Compound; Theory; Remark; Reaction threshold energy from thermochemistry at 0 K [eV]
In(OH) + H⁺ + 2e⁻ channel in the electron ionization of gas-phase InH(OH); ωB97M-V//ωB97X-D3(BJ); not checked against measurements; 14.35
the gas-phase dissociative ionization e⁻ + RhCp(PH3) → RhCp⁺ + PH3 + 2 e⁻; PBE0-D3(BJ)//ωB97X-D3(BJ); "not checked against measurements; a ground state's spin is unsure"; 8.15
the gas-phase dissociative ionization e⁻ + Re(O)Me → ReMe⁺ + O + 2 e⁻; r2SCAN-D4//ωB97X-D3(BJ); "not checked against measurements; includes a large, rough spin-orbit shift"; 13.76
gas-phase dissociative electron attachment e⁻ + WEtCl5 → WCl5⁻ + C2H5; PBE0-D3(BJ)//ωB97X-D3(BJ); not checked against measurements; -2.39